First-principles data

Formula, Space group, System, Theory, Result
MoFe₂Pt₃, P4/mmm, "(110) face, 5.7 Å thick film", EAM (force field), surface energy 2.47 J/m²
Sc3BPb, R-3m, "Al substituting for Pb, 1 in 7", DFT (PBEsol), substitution energy 1.10 eV